Calculated properties

Compound & Space group & Case & Theory & Remark & Result \\
\hline
decomposition of adsorbed Al(CH₃)₃ to adsorbed Al(CH₃)₂ and adsorbed CH₃ on Rh(211) with 5.6 preadsorbed Cl atoms per nm² & - & 1.07 nm² cell & rev-vdW-DF2 & this method missed its lab check on clean surfaces' barriers; a bond is so stretched that an adsorbate may be little more than its pieces; an adsorbed state may be short-lived; it may split as it lands; the saddle has no imaginary mode on a rigid slab; the layer rearranges into a higher form than its reference, and a lower one may exist & activation barrier from the adsorbed reactant 0.07 eV \\
molybdenum & Im3̄m & brittle cleavage along a (100) sheet of Mg solutes occupying Mo lattice sites, 2.52 Mg per nm² or 1 per 4 primitive cells of the plane, neutral cell, cut between atomic planes 1.58 Å apart & r2SCAN meta-GGA & r2SCAN probably overstates the clean faces' magnetism & traction (at a rigid opening of 2.2 Å) 10.9 GPa \\
zircon-type ZrSiO₄ & - & Y–Y defect pair (Y_Zr–Y_Zr), charge -1, spin 1/2, about Cs symmetry, nucleus: O with 1 Si at 1.60 Å and 2 Zr at 2.15 to 2.30 Å, 2.65 Å from the atom with the most spin, mean of 2 alike & DD-PBE0 on HSE06 geometries & - & isotropic ¹⁷O hyperfine coupling a -2.71 MHz; axial ¹⁷O hyperfine coupling b (A∥ = a + 2b) -8.44 MHz; net spin on the atom (in its Voronoi cell) 0.046 electrons \\
V_Si near the interface of HfO₂ over SiO₂ on Si(001) & - & 4.4 Å into the Si from interface 1, the upper (001) face of Si against SiO2, at a site bonded to 4 Si & HSE06 hybrid DFT & one site in one model; a metastable level; the defect moves or rebonds away from this site; a nearby site is lower; a lower state of another sort isn't counted; not converged with the cell's size; this method missed its lab check; includes rebonding & vertical level above valence band of Si (charge +2 to +1) 0.02 eV; mass-weighted displacement ΔQ between the charge states (+2/+1) 18.5 amu^½ Å \\